We ran DFT (PBEsol) on AlGaN4Sc2 (No. 82) (remark: without LO-TO splitting) and found that its highest-frequency Γ mode without LO–TO splitting is 640 cm^-1. When Cd7Cu (No. 69) is calculated with r2SCAN meta-GGA (remark: doubtful: it relaxed to a cell whose proportions differ from the given one's by over 8%; without LO-TO splitting), the highest-frequency Γ mode without LO–TO splitting is 161 cm^-1. We ran PET-OMat-S (machine-learned potential) on KNbS2 (P-6m2) (remark: without LO-TO splitting) and found that its highest-frequency Γ mode without LO–TO splitting is 382 cm^-1. When C7H9NO6S (No. 2) is calculated with rVV10 (remark: without LO-TO splitting), the highest-frequency Γ mode without LO–TO splitting is 3133 cm^-1. When CrMn3V2 (No. 166) is calculated with HSE12s (remark: without LO-TO splitting), the highest-frequency Γ mode without LO–TO splitting is 431 cm^-1. When BiScZn (No. 129) is calculated with vdW-DF2 (remark: without LO-TO splitting), the highest-frequency Γ mode without LO–TO splitting is 199 cm^-1. When Hf2NiPtSi4 (No. 6) is calculated with PET-OMat-S (machine-learned potential) (remark: without LO-TO splitting), the highest-frequency Γ mode without LO–TO splitting is 375 cm^-1. We ran DFT (PBEsol) on Zr4N2O5 (I4cm) (-1% biaxial strain in the (110) plane) (remark: without LO-TO splitting) and found that its highest-frequency Γ mode without LO–TO splitting is 767 cm^-1. When S8SnTi2Zr (No. 3) is calculated with GFN1-xTB (tight binding) (remark: doubtful: it relaxed to a cell whose proportions differ from the given one's by over 8%; without LO-TO splitting), the highest-frequency Γ mode without LO–TO splitting is 355 cm^-1. When GaAlPAs (Pmm2) (-3% biaxial strain in the (001) plane, other dimensions held) is calculated with DFT (PBEsol) (remark: without LO-TO splitting), the highest-frequency Γ mode without LO–TO splitting is 456 cm^-1. We ran r²SCAN+D3(BJ) on C18H14O2S2 (No. 2) (at p = 2 GPa) (remark: without LO-TO splitting) and found that its highest-frequency Γ mode without LO–TO splitting is 3223 cm^-1. We ran HSE06 hybrid DFT on Cu2NiSn (No. 123) (-1.5% [110] uniaxial strain) (remark: without LO-TO splitting) and found that its highest-frequency Γ mode without LO–TO splitting is 225 cm^-1. We ran DFT (PBEsol) on LiLuNiGe (F-43m) (remark: without LO-TO splitting) and found that its highest-frequency Γ mode without LO–TO splitting is 402 cm^-1. When LaCuCdAs2 (P3m1) is calculated with vdW-DF2 (remark: without LO-TO splitting), the highest-frequency Γ mode without LO–TO splitting is 159 cm^-1. When HgMgZr (No. 129) is calculated with BEEF-vdW (remark: without LO-TO splitting), the highest-frequency Γ mode without LO–TO splitting is 215 cm^-1. When Cd2Hg2STe3 (P3m1) is calculated with SevenNet-0 (machine-learned potential) (remark: without LO-TO splitting), the highest-frequency Γ mode without LO–TO splitting is 230 cm^-1.